Calculated properties

Compound & Space group & System & Theory & Work function [eV] \\
\hline
Sc8FeCu2 & C2/m & (110) surface, 13.4 Å film & LDA & 3.27 \\